Calculated properties

The He interstitial in ordered In0.875Al0.125P (space group F-43m, no. 216) was studied in r²SCAN+rVV10, where its binding energy of one added He atom equals -0.62 eV, its volume that one added He atom takes up equals 3.4 Å³ and its change of the cell's net moment with one He atom added equals 0.00 μB.